Computed values

r2SCAN run on amorphous Ga-Zn oxide (Ga:Zn = 1:1), Ga atom (with a share of the trapped electrons; neighbours O at 1.89, 1.93 and 1.98 Å; nearest metal Ga at 2.54 Å; 1.55 Å from the defect) at an O vacancy (charge 0; the missing O was bonded to 2 Ga and 1 Zn; nearest metals Ga at 1.5 Å, Ga at 1.7 Å, Zn at 2.5 Å, Ga at 3.5 Å and Ga at 3.8 Å) (remark: a learned potential made the glass) finished: sphere-projected s population difference for the same atom (defective minus defect-free) = 0.12